Computed values

* Gd1 Pd1 Zn1 [No. 189]: DFT (r2SCAN) electric field gradient (EFG) V_zz at gadolinium nuclei 1.93 ×10²¹ V/m², EFG asymmetry parameter η at the Gd site 0.59, size of the Gd NMR quadrupolar coupling C_Q 59.2 MHz, highest NQR transition frequency for Gd 31.2 MHz, electric field gradient (EFG) V_zz at zinc nuclei 1.25 ×10²¹ V/m², EFG asymmetry parameter η at the Zn site 0.98
* Mn5 O10 Si2 [No. 14]: r2SCAN+U valence-band separation E_v1 − E_v2 within the VBM spin channel 0.00 eV
* Cs4 F6 Sr1 [No. 167]: hybrid DFT (HSE06) computed E_g^dir 7.56 eV, computed band gap with SOC 7.55 eV
* In1 Ni1 Pd1 Zn1 [No. 216]: DFT (r2SCAN) average Bader volume of Ni 13.5 Å³, average Bader volume of Pd 17.5 Å³, average Bader volume of Zn 12.3 Å³, average Bader volume of In 15.4 Å³
* C10H9FN2O4 [No. 2]: r2SCAN+rVV10 shifted to the HSE06 gap long-wavelength index of refraction 1.83, optical dielectric constant 3.33, refractive index at 589 nm 1.91, Δn(λ → ∞) 0.521, birefringence at a wavelength of 589 nm 0.665, Abbe number (ν_d) 11
* C24H24MnN6O8S2 [P-1]: r2SCAN+rVV10 magnetic moment 0.08 μB/atom
* Cr1 Ga2 Pd9 [No. 123]: DFT (r2SCAN) 3d-projected electron count per Cr site in the occupied bands 4.8, normalized first moment of the occupied Cr 3d projected density of states about E_F -1.90 eV, 4d-projected electron count per Pd site in the occupied bands 9.3, normalized first moment of the occupied Pd 4d projected density of states about E_F -2.77 eV, 4s-projected electron count per Ga site in the occupied bands 1.2, normalized first moment of the occupied Ga 4s projected density of states about E_F -6.47 eV
* In1 Ru1 Y2 [No. 123]: DFT (r2SCAN) 4d-projected electron count per Y site in the occupied bands 2.0, normalized first moment of the occupied Y 4d projected density of states about E_F -1.88 eV, 4d-projected electron count per Ru site in the occupied bands 7.4, normalized first moment of the occupied Ru 4d projected density of states about E_F -1.75 eV, 5s-projected electron count per In site in the occupied bands 1.2, normalized first moment of the occupied In 5s projected density of states about E_F -5.66 eV
* CsAgYCl5 [C2/c]: hybrid DFT (HSE06) computed E_g^dir 4.80 eV, computed band gap with SOC 4.77 eV
* Ga1 P3 Sr3 [No. 64]: r2SCAN+rVV10 shifted to the HSE06 gap computed absorption onset relative to the band gap 0.37 eV, optical absorption edge at 10 μm⁻¹ (direct transitions only) 2.45 eV, absorption coefficient at 589 nm from direct transitions 4.2 per μm, limiting efficiency of a 0.5-micrometre-thick solar cell based on the direct absorption spectrum 22.1 %
* Ba2 Pt1 Si1 [No. 160]: r2SCAN+rVV10 imaginary dielectric function ε_2 (interband only) at 3 eV 3.5, imaginary dielectric function ε_2 (interband only) at 5 eV 4.8
* Al1 Ta1 V2 [No. 123]: DFT (r2SCAN) average Bader volume of Ta 19.7 Å³, average Bader volume of V 13.6 Å³, average Bader volume of Al 14.9 Å³
* Ca1 Cu1 F4 [No. 36]: r2SCAN shifted to the HSE06 gap index of refraction along a at a wavelength of 589 nm 1.58, index of refraction for b-polarized light (589 nm) 1.48, n_c(589 nm) 1.53
* Al1 Sr1 Zn1 [No. 187]: DFT (r2SCAN) ρλ along the worst axis 20.5 ×10⁻¹⁶ Ω m²
* VMnIrAl [F-43m]: DFT (r2SCAN) 3d-projected electron count per V site in the occupied bands 3.8, normalized first moment of the occupied V 3d projected density of states about E_F -2.79 eV, 3d-projected electron count per Mn site in the occupied bands 6.1, normalized first moment of the occupied Mn 3d projected density of states about E_F -1.43 eV, 5d-projected electron count per Ir site in the occupied bands 8.0, normalized first moment of the occupied Ir 5d projected density of states about E_F -4.07 eV
* Hf6 O1 [No. 148]: DFT (r2SCAN) first-neighbor distance r(Hf–O) 2.26 Å